DFT results

Q: What does r2SCAN+rVV10 give for the reaction O-H* + Mo(cht)(CO)3 → O-Mo(CO)3(cht·H)* (Mo(cht)(CO)3 = tricarbonyl(cycloheptatriene)molybdenum) at a full inhibitor layer of bis(dimethylamino)dimethylsilane (bound by SiMe2(NMe2)2 + H* → SiC4H12N* + C2H7N; 2.1 per nm²) on a-SiO2 slab with 4.1 surface OH per nm² (1.45 nm² periodic slab model) (remark: one patch of a glass that a learned potential made; the slab has a lower form)?
A: The Bader charge of the reacting O atom at the transition state is -1.45 e, the Bader charge of the reacting H atom at the transition state is 0.42 e, the Bader charge of the reacting Mo atom at the transition state is 1.48 e and the Bader charge of the reacting C atom at the transition state is -0.14 e.

Task: estimate the r2SCAN+rVV10 result for the reaction [C5H7O2]* + Mo(CO)6 → [C5H7O2]Mo(CO)5* + CO at a full inhibitor layer of acetylacetone (enol) (bound by Hacac + OH* → C5H7O2* + H2O; 3.6 per nm²), less one molecule per cell, on a-Al2O3 slab with 7.2 surface OH per nm² (1.11 nm² periodic slab model) (remark: one patch of a glass that a learned potential made; the slab has a lower form).
Answer: Bader charge of the reacting O atom at the transition state -1.22 e, Bader charge of the reacting Mo atom at the transition state 1.47 e and Bader charge of the reacting C atom at the transition state 1.17 e

Task: estimate the r2SCAN+rVV10 result for the reaction [C5H7O2]* + Ru(chd)(CO)3 → [C5H7O2]Ru(chd)(CO)2* + CO (Ru(chd)(CO)3 = tricarbonyl(1,3-cyclohexadiene)ruthenium) at a full inhibitor layer of acetylacetone (enol) (bound by Hacac → C5H7O2* + ½ H2; 2.5 per nm²), less one molecule per cell, on bare Ru(0001) surface (1.57 nm² periodic slab model) (remark: an unconfirmed saddle).
Answer: Bader charge of the reacting O atom at the transition state -1.18 e, Bader charge of the reacting Ru atom at the transition state 0.80 e and Bader charge of the reacting C atom at the transition state 0.60 e

Task: estimate the r2SCAN+rVV10 result for the etch step *Hf + *OH + HCl(g) → *Hf-Cl + H2O(g) (HCl turning OH into H2O; once the site has reacted with 1 HCl) on pristine amorphous HfO2 surface (in-plane supercell area: 1.19 nm2) (remark: one patch of a glass that a learned potential made).
Answer: Bader charge of the reacting O atom at the transition state -1.30 e, Bader charge of the reacting Cl atom at the transition state -0.58 e and Bader charge of the reacting H atom at the transition state 0.52 e